Calculated properties

1. NbMnPd6 (space group P4/mmm): DFT (r2SCAN) net magnetic moment 0.00 μB/atom
2. barium magnesium telluride (Ba2MgTe3) (space group Pnma, No. 62): hybrid DFT (HSE06) calculated least direct gap 2.29 eV